Simulation summary

Crystal & Space group & Method & Result \\
\hline
tetragonal HfTiSi & P4/nmm, no. 129 & DFT (PBEsol) & in-plane ρ0 × λ (⊥ c) 10.09 10⁻¹⁶ Ω m²; ρ × λ parallel to the c axis 18.20 10⁻¹⁶ Ω m²; Voigt-Reuss-Hill Poisson ratio ν_VRH 0.297 \\
monoclinic Sr6SSe3Te2 & C2/m, no. 12 & DSH & calculated band gap 3.28 eV \\